Q: What does revTPSS give for TaWS₂Se₂ (P3m1, trigonal) ([11-20] axis strained uniaxially by +1.5%)?
A: The average DOS within approximately ±0.2 eV of the Fermi level is 0.424 states/eV per atom.

Q: What does PBEsol give for a sheet of MoReSe4 (on the lattice of MoReS4)?
A: The average DOS within approximately ±0.2 eV of the Fermi level is 0.371 states/eV per atom.

Task: estimate the r2SCAN result for NaSn3 (Pm-3m) (-2.4% uniaxial strain along [001]).
Answer: average DOS within approximately ±0.2 eV of the Fermi level 0.426 states/eV per atom and σ_uniaxial (tensile > 0) -0.749 GPa

Q: What does TPSS give for B2 ZrCu (ε_biax = -1.5% in the (001) plane)?
A: The average DOS within approximately ±0.2 eV of the Fermi level is 1.352 states/eV per atom and the avg. Fermi velocity v_F is 3.020 10⁵ m/s.

Q: What does WC give for TiVGe₂ (Pmm2, orthorhombic)?
A: The average DOS within approximately ±0.2 eV of the Fermi level is 0.638 states/eV per atom and the avg. Fermi velocity v_F is 4.056 10⁵ m/s.

Task: estimate the PBEsol result for a two-dimensional (2D) nanosheet of IrAsI (in-plane ε_xx = ε_yy = +3%).
Answer: average DOS within approximately ±0.2 eV of the Fermi level 0.849 states/eV per atom

Q: What does PBE give for TiCrAlC (P-3m1) (-1% biaxial strain in the (0001) plane)?
A: The average DOS within approximately ±0.2 eV of the Fermi level is 0.493 states/eV per atom, the total energy per atom referenced to zero strain is 2.666 meV atom⁻¹ and the ⟨σ_∥⟩ (tension positive) is -3.390 GPa.

Task: estimate the r2SCAN result for RbAu₅ (P6/mmm, hexagonal) (+3.6% shear deformation between [1-100] and [11-20]).
Answer: average DOS within approximately ±0.2 eV of the Fermi level 0.206 states/eV per atom, total energy per atom referenced to zero strain 2.185 meV atom⁻¹ and shearing stress 0.879 GPa